DFT results

We ran r²SCAN+D4 on AlTe6I3 (No. 167) and found that its smallest separation ΔE_min to the next band for near-edge hole states is 0.01 eV, its hole effective mass in the lightest direction is 0.48 m_e, its hole effective mass in the heaviest direction is 1.44 m_e, its energy separation to the next band at the valence band maximum is 0.11 eV, its splitting between the spin-up and spin-down conduction band minima is 0.00 eV and its averaged effective mass of the heavier carrier type (electron or hole) is 0.86 m_e.